Computed values

α-cristobalite SiO2 (101) with silanol number αOH = 4.9 nm⁻² (single silanols), C atom (bonded to 3 H and Al; C-Al 1.99 Å; one of 2 alike) of intact adsorbed AlMe3, surface concentration Γ = 0.61 nm⁻² by HSE06 ΔSCF on r2SCAN+rVV10 geometries (remark: not checked against measurements) → C 1s binding energy shift relative to C bonded to 3 H and Al in gas-phase trimethylaluminum -0.92 eV